Computed values

Calculations on Ti₅Sr₄Si₄O₂₂ [C2/m] with r2SCAN yield a density of 4.11 g/cm³, an energy above competing phases of -8 meV/atom and a cohesive energy of 6.51 eV/atom.